Simulation summary

## NbO8Ti3 [P2/m], +1% (010) biaxial strain
SevenNet-l3i5 (machine-learned potential) results
ΔE vs. the undeformed cell: 2.199 meV/atom
mean in-plane normal stress in the tension-positive convention: 3.134 GPa

## B2FeNi [Amm2], +2.4% [010] uniaxial strain
DFT-LDA results
calculated band gap: 0.00 eV

## Co2Fe2Ni3 [I4mm]
PET-OMat-S (machine-learned potential) results
elastic tensor component C44: 112.3 GPa

## Ir6NbW [P-6m2], +2% [0001] uniaxial strain
CHGNet 0.3.0 (machine-learned potential) results
atomic volume: 15.0 Å³/atom

## CaCu2O8Sb2Sr2 [I4/mmm]
PBE+D3(BJ) results
formation energy from the elements: -1.69 eV/atom

## HfO8Ti2W [Pm], +1% equibiaxial strain in (001), other strain components zero
vdW-DF-C09 results
remark: doubtful
N(E) within ~0.4 eV of EF: 0.426 states/eV per atom

## ordered Hf0.5Ti0.5Si [Cmmm]
PET-MAD-S 1.6 (machine-learned potential) results
atomic volume: 16.0 Å³/atom

## In4GaPAs4 [I4mm]
DFT-LDA results
formation energy from the elements: -0.05 eV/atom